crystal	space group	functional	G [GPa]	elastic modulus [GPa]	observed
Na₃Cu₂FeO₆	#12	r²SCAN+U	80	197	-
Ti2NbC3	Immm	r2SCAN meta-GGA	208	501	-
MnPa4O10	I4/m	r²SCAN+U	78	206	-
GaP	-	r²SCAN+rVV10	58	143	shear modulus 56.5 GPa, Young's modulus 140 GPa
K₃SbTe₃	#198	r2SCAN meta-GGA	7	17	-
NaI₃O₈	#81	r2SCAN meta-GGA	12	29	-
Ca₂Pt₇InP₃	#119	r2SCAN meta-GGA	51	139	-
defect chalcopyrite HgIn₂Se₄	-	r²SCAN+rVV10	16	41	-
CrSbO₄	#109	r²SCAN+U	115	294	-
Mo2Fe21C6	Fm-3m	r2SCAN meta-GGA	108	284	-
LuWN₂	#62	r²SCAN+rVV10	178	437	-
ZnCoFe4O8	R3m	r²SCAN+U	73	193	Co0.5Zn0.5Fe2O4 (alloy, Fd-3m): Young's modulus 164 GPa (polycrystal, sintered, measured density 5.19 g/cm3)
Ca3TeSe2	Immm	r²SCAN+rVV10	33	81	-
IrSbSe₄	#14	r²SCAN+rVV10	19	51	-
ThAl₃	#194	r2SCAN meta-GGA	46	118	-
Ba₂CaO₃	#164	r2SCAN meta-GGA	42	108	-
KGdCuO₃	#71	r²SCAN+U	31	84	-
MgHg₂Te₃	#44	r2SCAN meta-GGA	14	37	-
LiGe3SbTe5	Cm	r2SCAN meta-GGA	16	40	-
YMgTl	#194	r2SCAN meta-GGA	29	75	-
LuCu₆In₆	#71	r2SCAN meta-GGA	51	131	-
CoRhS₄	#14	r2SCAN meta-GGA	78	194	-
SiAs₄Se₈	#216	r²SCAN+rVV10	8	23	-
InGaBi₂	#115	DFT (PBEsol)	17	44	-
CuGa₂AsTe₂	#36	r²SCAN+rVV10	30	76	-
VMnP	#62	r2SCAN meta-GGA	115	284	-
Ba₃As₄O₁₂	#229	r2SCAN meta-GGA	102	250	-
Hf₇ZrO₁₆	#119	r²SCAN+rVV10	75	200	-
Co₂O₃	#60	r2SCAN meta-GGA	179	444	-
La₂GaP	#63	r2SCAN meta-GGA	34	86	-
Sr₂Ca(BO₃)₂	#12	r2SCAN meta-GGA	44	116	-
LaHf₂Ir₂	#139	r2SCAN meta-GGA	32	89	-